Calculated properties

ZnMoO4 (I41/a) was studied in DFT (r2SCAN), where its CBM effective mass equals 1.07 mₑ.

Within r2SCAN+D3(BJ), TlTeO3F (P21/m) is found to have a CBM effective mass of 0.65 mₑ.

HfSn2S6 (R-3) was studied in r2SCAN+D3(BJ), where its CBM effective mass equals 0.49 mₑ.

YSeI (Pmmn) was studied in r2SCAN+D3(BJ) (remark: doubtful), where its CBM effective mass equals 0.65 mₑ.

tetragonal Cs2HfCl4Br2 (I4/mmm) was studied in DFT-PBEsol (remark: doubtful), where its CBM effective mass equals 1.61 mₑ.

Within DFT-PBEsol, tetragonal BiAlO2S (P4mm) is found to have a CBM effective mass of 0.40 mₑ.

tetragonal Al3P2As (I-4m2) was studied in WC (remark: doubtful), where its CBM effective mass equals 0.31 mₑ.

Within BEEF-vdW, Ba2Ga4TeSe7 (Pm) is found to have a CBM effective mass of 0.38 mₑ.